Simulation summary

orthorhombic NiBiO$_3$ (space group Pnma) | CHGNet 0.3.0 (machine-learned potential) | Voigt–Reuss–Hill shear modulus: 33.53 GPa | E$_{Hill}$: 88.66 GPa | Poisson's ratio (Hill): 0.322 | v$_L$ (polycrystal): 3.805 km s⁻¹ | aggregate shear-wave velocity V$_S$: 1.950 km s⁻¹ | Debye temperature from elastic wave velocities: 284.9 K
ordered TiSe$_{0.5}$S$_{0.5}$ (space group Pmm2), +3.6% biaxial strain in the (010) plane, other dimensions held | DFT (PBE) (remark: doubtful) | mean density of states in a window of roughly ±0.2 eV centred on E$_F$: 0.263 states/eV per atom
ordered Cd$_{1.5}$Mg$_{1.5}$P$_2$ (space group P$\bar{4}$2m) | DFT (PBEsol) (remark: doubtful: the gap is so narrow that the bands may be inverted) | electron band mass: 0.05 m0
Mn6RuPtN2 (space group P4/mmm) | LAK | net spin moment: 1.98 μ_B/atom
CSi$_{13}$ (space group R3) | GFN1-xTB (tight binding) | compression modulus: 98 GPa
RuCu$_2$Ni (space group P4/mmm) | DFT (PBEsol) | net spin moment: 0.41 μ_B/atom
TiPt (space group Pm$\bar{3}$m), on the lattice of CoTi | PET-OMat-S (machine-learned potential) | C$_{11}$: 329.7 GPa | C$_{12}$: 421.5 GPa | C$_{44}$: 113.1 GPa
AlGa$_3$In$_4$N$_8$ (space group P$\bar{4}$) | DFT (PBEsol) | volume per atom: 13.2 A^3/atom
CuAl$_3$S$_3$Te$_2$ (space group P$\bar{6}$2m), on the lattice of Sc3CuS3Te2 | DFT-LDA | mean density of states in a window of roughly ±0.2 eV centred on E$_F$: 0.230 states/eV per atom
norsethite MgBaC$_2$O$_6$ (space group R$\bar{3}$m), started as R32 | GW (G0W0@PBE) | calculated E$_g$: 6.99 eV
InGa$_5$As$_3$Bi$_3$ (space group P3m1) | r2SCANh | calculated lowest direct bandgap: 0.303 eV
B1 LiCl, +1% biaxial strain in the (001) plane | GW (G0W0@PBE) | calculated lowest direct bandgap: 9.026 eV; vs measured: unstrained LiCl (NaCl structure, Fm-3m): band gap = 9.4 eV